DFT results

Sb$_2$S$_5$ (Fdd2)
functional: DFT (PBEsol)
m$_h$* (harmonic average over directions): 1.417 m0
isotropic shear modulus μ (Hill approximation): 2.77 GPa
isotropic Young's modulus in the Voigt–Reuss–Hill (VRH) scheme: 7.27 GPa
Poisson's ratio (Voigt–Reuss–Hill average): 0.309
polycrystalline P-wave velocity: 1.946 km/s

CaAgPO$_4$ (I$\bar{4}$)
functional: AM05
m$_h$* (harmonic average over directions): 4.694 m0

KLi$_2$Ag$_2$NBr$_2$ (R$\bar{3}$m)
functional: OFR2
m$_h$* (harmonic average over directions): 1.117 m0

MgB$_2$SiO$_6$ (R$\bar{3}$)
functional: r2SCAN meta-GGA
remark: doubtful
m$_h$* (harmonic average over directions): 1.403 m0